* free-standing ZrO$_{2}$ slab (parent phase: monoclinic P21/c, orientation: (110), cation layers: 8), after adsorption of 2 H$_{2}$O per 39 Å² on each of the two surfaces: r²SCAN on r²SCAN+rVV10 geometries (remark: not checked against measurements; sensitive to the arrangement of H) unsigned vacuum potential jump ΔV$_{vac}$ between opposite faces 0.02 eV
* free-standing HfO$_{2}$ slab (parent phase: monoclinic P21/c, orientation: (010), cation layers: 6), after adsorption of 4 H$_{2}$O per 26 Å² on each of the two surfaces: LDA on r²SCAN+rVV10 geometries (remark: not checked against measurements; some molecules are loosely bound and turn easily; sensitive to the arrangement of H) unsigned vacuum potential jump ΔV$_{vac}$ between opposite faces 0.00 eV